{"formula": "O vacancy with added NH near the interface of SiO2 on the polar faces of 4H-SiC", "case": "0.7 Å into the a-SiO₂ from interface 2, (000-1) C face of 4H-SiC in contact with SiO₂", "xc": "HSE", "remark": "one site in one model; this method missed its lab check", "ε(+1/0) − E_VBM, 4H-SiC [eV]": 0.36}